the intermediate in the aqueous oxidation of the In-As bond of In(OH)2(H2O)-AsH2 (a cluster model of InAs) by H2O2, 3 further explicit waters, etchant at 1 mol/L, multistep oxidation; at this point: with the bond whole and no new group other than water on the metal after the oxidant has split / ωB97M-V/SMD//B3LYP-D4 / In-As Wiberg bond order (bond to the leaving group): 0.45 / intrinsic atomic orbital charge on the central In: 1.48 e / intrinsic atomic orbital charge on the leaving As: 0.74 e